{"formula": "Al5P2As3", "sg": "R3m", "case": "(11-20) surface, 8.0 Å film", "xc": "rSCAN", "ionization energy [eV]": 5.8}
{"formula": "monoclinic ordered In₀.₈Ga₀.₂As₀.₄Sb₀.₆", "sg": "Cm", "xc": "SevenNet-0+D3(BJ) (machine-learned potential)", "shear modulus (Hill average) [GPa]": 13.53, "Young's modulus (Hill average) [GPa]": 36.91, "Poisson's ratio (Hill average)": 0.364, "Vickers hardness (empirical estimate) [GPa]": 2.043, "longitudinal speed of sound in a polycrystal [km/s]": 3.360, "transverse speed of sound in a polycrystal [km/s]": 1.553}
{"formula": "crocoite (PbCrO₄)", "case": "(0 0 1) face, film 3.5 angstroms in thickness", "xc": "DFT (PBEsol)", "remark": "doubtful", "electron affinity [eV]": 4.9}
{"formula": "ZnGa2S4", "case": "Al substituting for Zn in a sheet, 1 in 4", "xc": "PBE+D3", "remark": "doubtful: it includes the strain energy of another functional's geometry", "substitution energy [eV]": -0.7}
{"formula": "rhombohedral ordered CuIn₀.₅Al₀.₅O₂", "sg": "R-3m", "case": "Pb_{In} center, substitution level 1/4", "xc": "HSEsol", "remark": "doubtful", "net spin moment of the cell [μB]": 0.500, "largest spin moment on one atom [μB]": 0.121}
{"formula": "tetragonal Pt₃Al", "sg": "I4/mcm", "case": "(1 0 1) face, film 8.9 angstroms in thickness", "xc": "DFT (PBEsol)", "work function [eV]": 5.3}
{"formula": "TaW", "sg": "Cmmm", "case": "(010) surface, 4.6 Å film", "xc": "PET-MAD-S 1.6 (machine-learned potential)", "surface energy [J/m2]": 3.0}
{"formula": "tetragonal ordered Sn₀.₂Si₀.₈C", "sg": "I-4m2", "xc": "GFN1-xTB (tight binding)", "volume [Å³/atom]": 12}
{"formula": "1T-Sc₂CCl₂", "case": "2D form, thickness of 2 layers", "xc": "HSEsol", "calculated smallest direct gap [eV]": 1.989}
{"formula": "ordered GeS₀.₅Se₀.₅", "case": "S_{Se}× center in a sheet, 36-atom simulation cell", "xc": "HSE06 hybrid DFT", "ionization energy [eV]": 4.7}
{"formula": "WRe", "case": "slab model of the (010) surface, parent-cubic {110} orientation, with a thickness of about 9 Å", "xc": "DFT-LDA", "work function [eV]": 5.2}
{"formula": "hexagonal BaSi₂", "sg": "P6/mmm", "case": "(11-20) face, film 4.1 angstroms in thickness", "xc": "r2SCAN meta-GGA", "work function [eV]": 3.3}